First-principles data

compound & space group & method & density of states within about 0.4 eV of the Fermi level [states/eV per atom] \\
\hline
AgMg2BaGe & #107 & r2SCAN meta-GGA & 0.420 \\